G0W0@ωB97X-D3(BJ)//ωB97X-D3(BJ) predicts that gaseous In(dmae) (name: (2-dimethylaminoethoxo)indium) has a binding energy of occupied level 1 (counted from the highest, with levels of like energy grouped) of 7.9 eV. G0W0@ωB97X-D3(BJ)//ωB97X-D3(BJ) predicts that gaseous CH3Br (name: bromomethane) has a binding energy of occupied level 1 (counted from the highest, with levels of like energy grouped) of 10.6 eV, a binding energy of occupied level 2 (counted from the highest, with levels of like energy grouped) of 13.5 eV and a binding energy of occupied level 3 (counted from the highest, with levels of like energy grouped) of 15.7 eV. G0W0@ωB97X-D3(BJ)//ωB97X-D3(BJ) gives gaseous MnI2 (name: manganese diiodide) (remark: not checked against measurements) a binding energy of occupied level 1 (counted from the highest, with levels of like energy grouped) of 9.7 eV, a binding energy of occupied level 2 (counted from the highest, with levels of like energy grouped) of 10.0 eV, a binding energy of occupied level 3 (counted from the highest, with levels of like energy grouped) of 10.1 eV, a binding energy of occupied level 4 (counted from the highest, with levels of like energy grouped) of 10.2 eV, a binding energy of occupied level 5 (counted from the highest, with levels of like energy grouped) of 10.7 eV and a binding energy of occupied level 6 (counted from the highest, with levels of like energy grouped) of 11.4 eV. G0W0@ωB97X-D3(BJ)//ωB97X-D3(BJ) gives gaseous PbMe (name: methyllead) (remark: not checked against measurements) a binding energy of occupied level 1 (counted from the highest, with levels of like energy grouped) of 6.5 eV, a binding energy of occupied level 2 (counted from the highest, with levels of like energy grouped) of 8.7 eV, a binding energy of occupied level 3 (counted from the highest, with levels of like energy grouped) of 8.9 eV, a binding energy of occupied level 4 (counted from the highest, with levels of like energy grouped) of 13.7 eV, a binding energy of occupied level 5 (counted from the highest, with levels of like energy grouped) of 14.8 eV and a binding energy of occupied level 6 (counted from the highest, with levels of like energy grouped) of 15.6 eV. G0W0@ωB97X-D3(BJ)//ωB97X-D3(BJ) predicts that gaseous AlMe2(hfac) (name: (hexafluoroacetylacetonato)dimethylaluminium) has a binding energy of occupied level 1 (counted from the highest, with levels of like energy grouped) of 9.9 eV. G0W0@ωB97X-D3(BJ)//ωB97X-D3(BJ) predicts that gaseous SnS2 (name: tin disulfide) has a binding energy of occupied level 1 (counted from the highest, with levels of like energy grouped) of 9.7 eV. G0W0@ωB97X-D3(BJ)//ωB97X-D3(BJ) predicts that gaseous Se(SMe)2 (name: bis(methanethiolato)selenium) has a binding energy of occupied level 1 (counted from the highest, with levels of like energy grouped) of 8.7 eV, a binding energy of occupied level 2 (counted from the highest, with levels of like energy grouped) of 9.3 eV, a binding energy of occupied level 3 (counted from the highest, with levels of like energy grouped) of 11.7 eV, a binding energy of occupied level 4 (counted from the highest, with levels of like energy grouped) of 12.7 eV, a binding energy of occupied level 5 (counted from the highest, with levels of like energy grouped) of 13.8 eV and a binding energy of occupied level 6 (counted from the highest, with levels of like energy grouped) of 15.1 eV. G0W0@ωB97X-D3(BJ)//ωB97X-D3(BJ) gives gaseous NbF5(NH3) (name: amminepentafluoroniobium) (remark: not checked against measurements) a binding energy of occupied level 1 (counted from the highest, with levels of like energy grouped) of 13.6 eV, a binding energy of occupied level 2 (counted from the highest, with levels of like energy grouped) of 14.1 eV, a binding energy of occupied level 3 (counted from the highest, with levels of like energy grouped) of 14.7 eV, a binding energy of occupied level 4 (counted from the highest, with levels of like energy grouped) of 15.2 eV, a binding energy of occupied level 5 (counted from the highest, with levels of like energy grouped) of 15.5 eV and a binding energy of occupied level 6 (counted from the highest, with levels of like energy grouped) of 16.4 eV. G0W0@ωB97X-D3(BJ)//ωB97X-D3(BJ) predicts that gaseous Ti(OEt)4 (name: tetraethoxotitanium) (remark: not checked against measurements) has a binding energy of occupied level 1 (counted from the highest, with levels of like energy grouped) of 9.7 eV, a binding energy of occupied level 2 (counted from the highest, with levels of like energy grouped) of 10.0 eV, a binding energy of occupied level 3 (counted from the highest, with levels of like energy grouped) of 10.5 eV, a binding energy of occupied level 4 (counted from the highest, with levels of like energy grouped) of 11.0 eV, a binding energy of occupied level 5 (counted from the highest, with levels of like energy grouped) of 13.2 eV and a binding energy of occupied level 6 (counted from the highest, with levels of like energy grouped) of 13.5 eV. G0W0@ωB97X-D3(BJ)//ωB97X-D3(BJ) predicts that gaseous Ti(allyl)Cl3 (name: (allyl)trichlorotitanium) (remark: not checked against measurements) has a binding energy of occupied level 1 (counted from the highest, with levels of like energy grouped) of 9.3 eV, a binding energy of occupied level 2 (counted from the highest, with levels of like energy grouped) of 11.1 eV, a binding energy of occupied level 3 (counted from the highest, with levels of like energy grouped) of 11.6 eV, a binding energy of occupied level 4 (counted from the highest, with levels of like energy grouped) of 11.9 eV, a binding energy of occupied level 5 (counted from the highest, with levels of like energy grouped) of 12.3 eV and a binding energy of occupied level 6 (counted from the highest, with levels of like energy grouped) of 12.5 eV. G0W0@ωB97X-D3(BJ)//ωB97X-D3(BJ) predicts that gaseous CHFCl (name: chlorofluoromethyl radical) (remark: not checked against measurements) has a binding energy of occupied level 1 (counted from the highest, with levels of like energy grouped) of 9.4 eV, a binding energy of occupied level 2 (counted from the highest, with levels of like energy grouped) of 12.7 eV, a binding energy of occupied level 3 (counted from the highest, with levels of like energy grouped) of 12.9 eV, a binding energy of occupied level 4 (counted from the highest, with levels of like energy grouped) of 13.6 eV, a binding energy of occupied level 5 (counted from the highest, with levels of like energy grouped) of 14.6 eV and a binding energy of occupied level 6 (counted from the highest, with levels of like energy grouped) of 16.6 eV. G0W0@ωB97X-D3(BJ)//ωB97X-D3(BJ) gives gaseous Ru(allyl) (name: (allyl)ruthenium) (remark: not checked against measurements) a binding energy of occupied level 1 (counted from the highest, with levels of like energy grouped) of 6.6 eV, a binding energy of occupied level 2 (counted from the highest, with levels of like energy grouped) of 6.9 eV, a binding energy of occupied level 3 (counted from the highest, with levels of like energy grouped) of 7.1 eV, a binding energy of occupied level 4 (counted from the highest, with levels of like energy grouped) of 7.3 eV, a binding energy of occupied level 5 (counted from the highest, with levels of like energy grouped) of 7.5 eV and a binding energy of occupied level 6 (counted from the highest, with levels of like energy grouped) of 7.5 eV. G0W0@ωB97X-D3(BJ)//ωB97X-D3(BJ) predicts that gaseous Sn(NH2) (name: amidotin) (remark: not checked against measurements) has a binding energy of occupied level 1 (counted from the highest, with levels of like energy grouped) of 6.7 eV, a binding energy of occupied level 2 (counted from the highest, with levels of like energy grouped) of 9.8 eV, a binding energy of occupied level 3 (counted from the highest, with levels of like energy grouped) of 10.2 eV, a binding energy of occupied level 4 (counted from the highest, with levels of like energy grouped) of 10.8 eV, a binding energy of occupied level 5 (counted from the highest, with levels of like energy grouped) of 15.1 eV and a binding energy of occupied level 6 (counted from the highest, with levels of like energy grouped) of 15.5 eV. G0W0@ωB97X-D3(BJ)//ωB97X-D3(BJ) gives gaseous Mo(NtBu)2(NH2) (name: amidobis(tert-butylimido)molybdenum) (remark: not checked against measurements) a binding energy of occupied level 1 (counted from the highest, with levels of like energy grouped) of 7.3 eV, a binding energy of occupied level 2 (counted from the highest, with levels of like energy grouped) of 8.7 eV, a binding energy of occupied level 3 (counted from the highest, with levels of like energy grouped) of 9.0 eV, a binding energy of occupied level 4 (counted from the highest, with levels of like energy grouped) of 9.9 eV, a binding energy of occupied level 5 (counted from the highest, with levels of like energy grouped) of 10.1 eV and a binding energy of occupied level 6 (counted from the highest, with levels of like energy grouped) of 10.3 eV. G0W0@ωB97X-D3(BJ)//ωB97X-D3(BJ) predicts that gaseous Co(tBu-dad) (name: (1,4-di-tert-butyl-1,4-diazabutadiene)cobalt) (remark: not checked against measurements; a ground state's spin is unsure) has a binding energy of occupied level 1 (counted from the highest, with levels of like energy grouped) of 5.7 eV, a binding energy of occupied level 2 (counted from the highest, with levels of like energy grouped) of 6.0 eV, a binding energy of occupied level 3 (counted from the highest, with levels of like energy grouped) of 6.4 eV, a binding energy of occupied level 4 (counted from the highest, with levels of like energy grouped) of 7.0 eV, a binding energy of occupied level 5 (counted from the highest, with levels of like energy grouped) of 7.5 eV and a binding energy of occupied level 6 (counted from the highest, with levels of like energy grouped) of 7.8 eV. G0W0@ωB97X-D3(BJ)//ωB97X-D3(BJ) predicts that gaseous WF2Cl (name: chlorodifluorotungsten) (remark: not checked against measurements) has a binding energy of occupied level 1 (counted from the highest, with levels of like energy grouped) of 8.9 eV, a binding energy of occupied level 2 (counted from the highest, with levels of like energy grouped) of 8.9 eV, a binding energy of occupied level 3 (counted from the highest, with levels of like energy grouped) of 9.9 eV, a binding energy of occupied level 4 (counted from the highest, with levels of like energy grouped) of 12.5 eV, a binding energy of occupied level 5 (counted from the highest, with levels of like energy grouped) of 12.7 eV and a binding energy of occupied level 6 (counted from the highest, with levels of like energy grouped) of 13.2 eV. G0W0@ωB97X-D3(BJ)//ωB97X-D3(BJ) gives gaseous SiCl2(py) (name: dichloro(pyridine)silicon) a binding energy of occupied level 1 (counted from the highest, with levels of like energy grouped) of 8.2 eV, a binding energy of occupied level 2 (counted from the highest, with levels of like energy grouped) of 10.5 eV, a binding energy of occupied level 3 (counted from the highest, with levels of like energy grouped) of 11.0 eV, a binding energy of occupied level 4 (counted from the highest, with levels of like energy grouped) of 11.1 eV, a binding energy of occupied level 5 (counted from the highest, with levels of like energy grouped) of 11.7 eV and a binding energy of occupied level 6 (counted from the highest, with levels of like energy grouped) of 11.8 eV. G0W0@ωB97X-D3(BJ)//ωB97X-D3(BJ) predicts that gaseous HfCl4(thf) (name: tetrachloro(tetrahydrofuran)hafnium) (remark: not checked against measurements) has a binding energy of occupied level 1 (counted from the highest, with levels of like energy grouped) of 11.0 eV, a binding energy of occupied level 2 (counted from the highest, with levels of like energy grouped) of 11.4 eV, a binding energy of occupied level 3 (counted from the highest, with levels of like energy grouped) of 11.6 eV, a binding energy of occupied level 4 (counted from the highest, with levels of like energy grouped) of 11.7 eV, a binding energy of occupied level 5 (counted from the highest, with levels of like energy grouped) of 12.0 eV and a binding energy of occupied level 6 (counted from the highest, with levels of like energy grouped) of 12.4 eV. G0W0@ωB97X-D3(BJ)//ωB97X-D3(BJ) gives gaseous RuCp(SiH3)(CO) (name: carbonyl(cyclopentadienyl)(silyl)ruthenium) (remark: not checked against measurements) a binding energy of occupied level 1 (counted from the highest, with levels of like energy grouped) of 8.0 eV, a binding energy of occupied level 2 (counted from the highest, with levels of like energy grouped) of 8.2 eV, a binding energy of occupied level 3 (counted from the highest, with levels of like energy grouped) of 9.0 eV, a binding energy of occupied level 4 (counted from the highest, with levels of like energy grouped) of 9.3 eV, a binding energy of occupied level 5 (counted from the highest, with levels of like energy grouped) of 9.7 eV and a binding energy of occupied level 6 (counted from the highest, with levels of like energy grouped) of 10.7 eV. G0W0@ωB97X-D3(BJ)//ωB97X-D3(BJ) gives gaseous ZnF (name: zinc monofluoride) (remark: not checked against measurements) a binding energy of occupied level 1 (counted from the highest, with levels of like energy grouped) of 9.3 eV, a binding energy of occupied level 2 (counted from the highest, with levels of like energy grouped) of 13.0 eV, a binding energy of occupied level 3 (counted from the highest, with levels of like energy grouped) of 13.4 eV, a binding energy of occupied level 4 (counted from the highest, with levels of like energy grouped) of 14.1 eV, a binding energy of occupied level 5 (counted from the highest, with levels of like energy grouped) of 18.3 eV and a binding energy of occupied level 6 (counted from the highest, with levels of like energy grouped) of 34.0 eV. G0W0@ωB97X-D3(BJ)//ωB97X-D3(BJ) predicts that gaseous IF5 (name: iodine pentafluoride) has a binding energy of occupied level 1 (counted from the highest, with levels of like energy grouped) of 13.3 eV, a binding energy of occupied level 2 (counted from the highest, with levels of like energy grouped) of 15.5 eV, a binding energy of occupied level 3 (counted from the highest, with levels of like energy grouped) of 15.6 eV, a binding energy of occupied level 4 (counted from the highest, with levels of like energy grouped) of 16.1 eV, a binding energy of occupied level 5 (counted from the highest, with levels of like energy grouped) of 16.6 eV and a binding energy of occupied level 6 (counted from the highest, with levels of like energy grouped) of 17.4 eV. G0W0@ωB97X-D3(BJ)//ωB97X-D3(BJ) gives gaseous ZrHF2 (name: difluorohydridozirconium) (remark: not checked against measurements) a binding energy of occupied level 1 (counted from the highest, with levels of like energy grouped) of 8.0 eV, a binding energy of occupied level 2 (counted from the highest, with levels of like energy grouped) of 11.0 eV, a binding energy of occupied level 3 (counted from the highest, with levels of like energy grouped) of 14.9 eV, a binding energy of occupied level 4 (counted from the highest, with levels of like energy grouped) of 15.2 eV, a binding energy of occupied level 5 (counted from the highest, with levels of like energy grouped) of 15.6 eV and a binding energy of occupied level 6 (counted from the highest, with levels of like energy grouped) of 16.0 eV. G0W0@ωB97X-D3(BJ)//ωB97X-D3(BJ) predicts that gaseous SrBr2 (name: strontium dibromide) has a binding energy of occupied level 1 (counted from the highest, with levels of like energy grouped) of 10.1 eV. G0W0@ωB97X-D3(BJ)//ωB97X-D3(BJ) predicts that gaseous GeCl(OH)2 (name: chlorodihydroxogermanium) (remark: not checked against measurements) has a binding energy of occupied level 1 (counted from the highest, with levels of like energy grouped) of 9.4 eV, a binding energy of occupied level 2 (counted from the highest, with levels of like energy grouped) of 11.9 eV, a binding energy of occupied level 3 (counted from the highest, with levels of like energy grouped) of 12.0 eV, a binding energy of occupied level 4 (counted from the highest, with levels of like energy grouped) of 12.2 eV, a binding energy of occupied level 5 (counted from the highest, with levels of like energy grouped) of 12.7 eV and a binding energy of occupied level 6 (counted from the highest, with levels of like energy grouped) of 12.7 eV. G0W0@ωB97X-D3(BJ)//ωB97X-D3(BJ) gives gaseous TiCl3(OMe) (name: trichloro(methoxo)titanium) (remark: not checked against measurements) a binding energy of occupied level 1 (counted from the highest, with levels of like energy grouped) of 11.4 eV, a binding energy of occupied level 2 (counted from the highest, with levels of like energy grouped) of 11.5 eV, a binding energy of occupied level 3 (counted from the highest, with levels of like energy grouped) of 12.4 eV, a binding energy of occupied level 4 (counted from the highest, with levels of like energy grouped) of 12.4 eV, a binding energy of occupied level 5 (counted from the highest, with levels of like energy grouped) of 12.8 eV and a binding energy of occupied level 6 (counted from the highest, with levels of like energy grouped) of 13.1 eV. G0W0@ωB97X-D3(BJ)//ωB97X-D3(BJ) gives gaseous AlH2(iBu) (name: dihydrido(isobutyl)aluminium) a binding energy of occupied level 1 (counted from the highest, with levels of like energy grouped) of 10.0 eV. G0W0@ωB97X-D3(BJ)//ωB97X-D3(BJ) gives gaseous BH(OEt) (name: ethoxohydridoboron) (remark: not checked against measurements) a binding energy of occupied level 1 (counted from the highest, with levels of like energy grouped) of 8.0 eV, a binding energy of occupied level 2 (counted from the highest, with levels of like energy grouped) of 12.2 eV, a binding energy of occupied level 3 (counted from the highest, with levels of like energy grouped) of 12.6 eV, a binding energy of occupied level 4 (counted from the highest, with levels of like energy grouped) of 12.8 eV, a binding energy of occupied level 5 (counted from the highest, with levels of like energy grouped) of 13.7 eV and a binding energy of occupied level 6 (counted from the highest, with levels of like energy grouped) of 14.0 eV. G0W0@ωB97X-D3(BJ)//ωB97X-D3(BJ) gives gaseous GeMe3F (name: fluorotrimethylgermane) a binding energy of occupied level 1 (counted from the highest, with levels of like energy grouped) of 11.0 eV, a binding energy of occupied level 2 (counted from the highest, with levels of like energy grouped) of 13.6 eV, a binding energy of occupied level 3 (counted from the highest, with levels of like energy grouped) of 13.8 eV, a binding energy of occupied level 4 (counted from the highest, with levels of like energy grouped) of 14.1 eV, a binding energy of occupied level 5 (counted from the highest, with levels of like energy grouped) of 14.4 eV and a binding energy of occupied level 6 (counted from the highest, with levels of like energy grouped) of 14.9 eV. G0W0@ωB97X-D3(BJ)//ωB97X-D3(BJ) gives gaseous Ir(CO)2 (name: dicarbonyliridium) (remark: not checked against measurements) a binding energy of occupied level 1 (counted from the highest, with levels of like energy grouped) of 8.1 eV, a binding energy of occupied level 2 (counted from the highest, with levels of like energy grouped) of 8.6 eV, a binding energy of occupied level 3 (counted from the highest, with levels of like energy grouped) of 8.9 eV, a binding energy of occupied level 4 (counted from the highest, with levels of like energy grouped) of 9.0 eV, a binding energy of occupied level 5 (counted from the highest, with levels of like energy grouped) of 9.5 eV and a binding energy of occupied level 6 (counted from the highest, with levels of like energy grouped) of 10.0 eV. G0W0@ωB97X-D3(BJ)//ωB97X-D3(BJ) predicts that gaseous OsMe3 (name: trimethylosmium) (remark: not checked against measurements) has a binding energy of occupied level 1 (counted from the highest, with levels of like energy grouped) of 7.1 eV, a binding energy of occupied level 2 (counted from the highest, with levels of like energy grouped) of 7.6 eV, a binding energy of occupied level 3 (counted from the highest, with levels of like energy grouped) of 8.3 eV, a binding energy of occupied level 4 (counted from the highest, with levels of like energy grouped) of 10.8 eV, a binding energy of occupied level 5 (counted from the highest, with levels of like energy grouped) of 11.3 eV and a binding energy of occupied level 6 (counted from the highest, with levels of like energy grouped) of 13.5 eV. G0W0@ωB97X-D3(BJ)//ωB97X-D3(BJ) gives gaseous WOBr (name: bromooxotungsten) (remark: not checked against measurements) a binding energy of occupied level 1 (counted from the highest, with levels of like energy grouped) of 9.0 eV, a binding energy of occupied level 2 (counted from the highest, with levels of like energy grouped) of 9.4 eV, a binding energy of occupied level 3 (counted from the highest, with levels of like energy grouped) of 9.7 eV, a binding energy of occupied level 4 (counted from the highest, with levels of like energy grouped) of 11.4 eV, a binding energy of occupied level 5 (counted from the highest, with levels of like energy grouped) of 11.4 eV and a binding energy of occupied level 6 (counted from the highest, with levels of like energy grouped) of 11.6 eV. G0W0@ωB97X-D3(BJ)//ωB97X-D3(BJ) predicts that gaseous Si(OMe)3(Me-amd) (name: (N,N'-dimethylacetamidinato)trimethoxysilane) has a binding energy of occupied level 1 (counted from the highest, with levels of like energy grouped) of 8.4 eV, a binding energy of occupied level 2 (counted from the highest, with levels of like energy grouped) of 9.3 eV, a binding energy of occupied level 3 (counted from the highest, with levels of like energy grouped) of 10.4 eV, a binding energy of occupied level 4 (counted from the highest, with levels of like energy grouped) of 10.6 eV, a binding energy of occupied level 5 (counted from the highest, with levels of like energy grouped) of 10.9 eV and a binding energy of occupied level 6 (counted from the highest, with levels of like energy grouped) of 11.3 eV.